First-principles data

formula, space group, case, theory, remark, result
yttrium iridium silicide (Y2IrSi2), No. 127, "(1 0 0)-oriented surface, 6.4 Å film", r2SCAN, -, mean distance to the nearest neighbour 2.644 Å; distance between the film's outermost nuclei 5.302 Å; shortest distance between two atoms 2.439 Å
ordered Na0.5Li0.5BaH3, No. 123, "cadmium on the sodium site, 1 in 4", LDA, doubtful: it includes the strain energy of another functional's geometry, substitution energy 1.2 eV